DFT results

triclinic ordered MoVS2.5Se1.5 (space group P1), Sb on the Mo site (Sb_Mo) (next to 3 S and 3 Se), substituted fraction x = 1/4 by OFR2 → mean density of states in a window of roughly ±0.4 eV centred on E_F 0.535 states/eV per atom
tetragonal FeRuTi6 (space group I4/mmm), (100) surface plane, 10.6-Å-thick slab by PBEsol → surface formation energy 2.09 J/m²
L10 FeNi (space group P4/mmm), Ag on the Fe site (Ag_Fe), substituted fraction x = 1/16 by PBEsol → mean density of states in a window of roughly ±0.4 eV centred on E_F 0.813 states/eV per atom, spin polarisation near the Fermi level -31.47 %, M_tot per cell 48.94 μB, maximum atom-resolved spin moment 2.696 μB
TiAu2Al (space group Fm-3m), (110) surface, 4.5 Å film by HSE06 (remark: doubtful: it includes the strain energy of another functional's geometry) → surface formation energy 1.31 J/m²
monoclinic ordered Cu2SiSe2.5S0.5 (space group Cm) by PBEsol → hole effective mass (harmonic mean over directions) 0.610 mₑ, Cu2SiS3–Cu2SiSe3 mixing energy (Cmc21 endmembers as reference) 7.439 meV atom⁻¹
monoclinic MnNa2Se4Zr (space group P2/m), neutral Zr self-interstitial (Zr_i), 32-site supercell by HISS (remark: not the ground state; doubtful: differences from other cells or methods may come from unequal k-meshes, smearings or other settings) → theoretical largest gap near E_F 0.595 eV, theoretical ε(lowest unoccupied) − ε(highest occupied) 0.595 eV, M_tot per cell 18 μB, maximum atom-resolved spin moment 4.653 μB
orthorhombic CdCsKSn (space group Amm2), neutral Cs self-interstitial (Cs_i), 32 atoms per supercell, pure elements as reference by PET-MAD-S 1.6 (machine-learned potential) → energy of formation 0.52 eV
orthorhombic Al6Mn (space group Cmcm), Mo on the Mn site (Mo_Mn), substituted fraction x = 1/4 by MACE-MPA-0 (machine-learned potential) → substitution energy 0.36 eV